Computed values

crystal	system	method	remark	per-cell infrared absorption intensity for light polarized normal to the surface [km/mol]
Si(100)-(2×1):H,NH$_{2}$ (one of each per dimer, NH$_{2}$ at the same end of every dimer in a row)	band of the rock of NH2 bonded to Si (4 modes per cell) at the reacting site before the step N-H* + MoO2Cl2 → N-MoO2Cl* + HCl, 1.2 nm² per periodic cell	r2SCAN+rVV10	not checked against measurements; this method's intensities are noisy on Si and Ge, and weak ones by twofold or more	1.7
amorphous SiO$_{2}$ with 4.1 OH/nm²	band of the antisymmetric C-H stretch of CH2 bonded to C and Si (mixed with the antisymmetric C-H stretch of CH2 bonded to two C; one mode per cell) at the reacting site after the step O-H* + Si(nPr)(OMe)3 → O-Si(nPr)(OMe)2* + MeOH, 1.5 nm² per periodic cell	rev-vdW-DF2	not checked against measurements; one small patch, and a learned potential made the glass; the product may have lower forms	0.2